{"formula": "AlCo2Ni", "sg": "P4/mmm, tetragonal", "xc": "r2SCAN+rVV10", "E_form [eV per atom]": -0.3}
{"formula": "Si6CSn2Ge3", "sg": "C2, monoclinic", "case": "+1.6% equibiaxial strain in (001), other strain components zero", "xc": "optB86b-vdW", "calculated energy band gap [eV]": 0.0}
{"formula": "ZrWGeSi3", "sg": "P4mm, tetragonal", "xc": "PET-OMAD-S (machine-learned potential)", "E_form [eV per atom]": -0.4}
{"formula": "Pd5AgSe", "sg": "P4/mmm", "xc": "PET-OMat-S (machine-learned potential)", "remark": "without LO-TO splitting", "maximum zone-center phonon frequency (no LO-TO splitting) [cm-1]": 198}